orthorhombic palladium disulfide (Pbca, #61)
functional: r2SCAN+rVV10
ΔE_f: -0.42 eV per atom
experiment: formation enthalpy = -78.211 kJ/mol (298 K)

SrRuPb₂O₆ (P2₁/c, #14)
functional: AM05
remark: doubtful: it includes the strain energy of another functional's geometry
ΔE_f: -1.43 eV per atom

Ti₂CuAl₃ (P6₃/mmc, #194)
functional: DFT-HSE06
remark: doubtful
ΔE_f: -0.43 eV per atom

Sr2NbN3 (C2/c)
functional: DFT-HSE06
ΔE_f: -1.12 eV per atom

NaAg₂AsO₄ (I-42m, #121)
functional: DFT-HSE06
ΔE_f: -1.03 eV per atom

WV2IrO8 (Imm2)
functional: DFT-PBEsol
ΔE_f: -1.97 eV per atom

YAl (Cmcm)
functional: DFT-r2SCAN
remark: doubtful: it includes the strain energy of another functional's geometry
ΔE_f: -0.47 eV per atom

Ra2LaOsO6 (Fm-3m)
functional: DFT-HSE06
remark: not the ground state; doubtful: it includes the strain energy of another functional's geometry
ΔE_f: -2.43 eV per atom

Ta₃W₂Ru (P4/mmm, #123)
functional: DFT-r2SCAN
ΔE_f: -0.25 eV per atom

ordered Hf₀.₅Zr₀.₅S₂ (C2/c, #15), nanosheet, 1L nanosheet
functional: r2SCAN+D3(BJ)
ΔE_f: -1.81 eV per atom

Ca₂Pd₄AgSb₃ (P-4m2, #115)
functional: DFT-PBEsol
ΔE_f: -0.67 eV per atom

ZrRh8Sb2 (Immm)
functional: r2SCAN+SOC
remark: doubtful: it includes the strain energy of another functional's geometry
ΔE_f: -0.41 eV per atom

Rb₂KCu₃As₂ (R-3m, #166)
functional: WC
remark: doubtful: it includes the strain energy of another functional's geometry
ΔE_f: -0.23 eV per atom

RuCo₄AlSi₄ (Amm2, #38)
functional: DFT-PBEsol
ΔE_f: -0.59 eV per atom

Ir₃Rh₃Pt (R-3, #148)
functional: DFT-r2SCAN
ΔE_f: -0.01 eV per atom

AgCu3Au4Sn4 (C2/m)
functional: DFT-PBEsol
ΔE_f: -0.11 eV per atom